First-principles data

[hybrid DFT (HSE06)] m-O2Zr, technetium substitutional on zirconium, net spin 2 μB at charge -3 and 1 μB at charge -4, in a metastable form at charge -4 (remark: one charge is never the lowest (negative U); the spin is unsure; one charge would lose its carrier to a band; such barriers missed their lab check, and real ones can be far lower): classical barrier for electron capture at charge state -3 (configuration-coordinate diagram) = 0.34 eV
[DD-r²SCAN] OZn, vacancy-sodium pair (V_O–Na_Zn), net spin 0 μB at charge +1 and 1 μB at charge 0 (remark: one charge is never the lowest (negative U); such barriers missed their lab check, and real ones can be far lower): classical barrier for hole capture at charge state 0 (configuration-coordinate diagram) = 0.54 eV